Calculated properties

Sr2Sb2Se5 in Ima2 / r2SCAN+rVV10 / EFG tensor eigenvalue Vzz for Sr -4.20 ×10²¹ V/m² / asymmetry parameter η of the Sr EFG tensor 0.48 / modulus of the strontium nuclear quadrupole coupling e²Qq/h 31.0 MHz / highest nuclear quadrupole resonance frequency of strontium 5.06 MHz
Zn5Au4Sr2 in Fmmm / r²SCAN / EFG tensor eigenvalue Vzz for Sr 7.62 ×10²¹ V/m² / asymmetry parameter η of the Sr EFG tensor 0.29 / modulus of the strontium nuclear quadrupole coupling e²Qq/h 56.2 MHz / highest nuclear quadrupole resonance frequency of strontium 9.30 MHz
Sn3ZnY3 in C2/m / r²SCAN / EFG tensor eigenvalue Vzz for Zn 1.44 ×10²¹ V/m² / asymmetry parameter η of the Zn EFG tensor 0.61 / modulus of the zinc nuclear quadrupole coupling e²Qq/h 4.25 MHz / highest nuclear quadrupole resonance frequency of zinc 1.20 MHz
SnMg30CaO32 in P4/mmm / r²SCAN / EFG tensor eigenvalue Vzz for Ca 0.74 ×10²¹ V/m² / asymmetry parameter η of the Ca EFG tensor 0.00 / modulus of the calcium nuclear quadrupole coupling e²Qq/h 0.734 MHz / highest nuclear quadrupole resonance frequency of calcium 0.157 MHz / EFG tensor eigenvalue Vzz for Sn 1.19 ×10²¹ V/m² / asymmetry parameter η of the Sn EFG tensor 0.00
HgCsF2 in P21/c / r²SCAN / EFG tensor eigenvalue Vzz for Cs 4.25 ×10²¹ V/m² / asymmetry parameter η of the Cs EFG tensor 0.32 / modulus of the cesium nuclear quadrupole coupling e²Qq/h 0.353 MHz / highest nuclear quadrupole resonance frequency of cesium 0.075 MHz
GaInMg2 in P4/mmm / r²SCAN / EFG tensor eigenvalue Vzz for Mg -0.14 ×10²¹ V/m² / asymmetry parameter η of the Mg EFG tensor 0.56 / modulus of the magnesium nuclear quadrupole coupling e²Qq/h 0.654 MHz / highest nuclear quadrupole resonance frequency of magnesium 0.186 MHz / EFG tensor eigenvalue Vzz for In -4.89 ×10²¹ V/m² / asymmetry parameter η of the In EFG tensor 0.00
PtMo6Ge in Pm-3 / r²SCAN / EFG tensor eigenvalue Vzz for Mo -4.92 ×10²¹ V/m² / asymmetry parameter η of the Mo EFG tensor 0.26 / modulus of the molybdenum nuclear quadrupole coupling e²Qq/h 2.62 MHz / highest nuclear quadrupole resonance frequency of molybdenum 0.776 MHz / EFG tensor eigenvalue Vzz for Pt 0.00 ×10²¹ V/m² / EFG tensor eigenvalue Vzz for Ge 0.00 ×10²¹ V/m²
PdAgF6 in P-1 / r²SCAN / EFG tensor eigenvalue Vzz for Ag -22.9 ×10²¹ V/m² / asymmetry parameter η of the Ag EFG tensor 0.30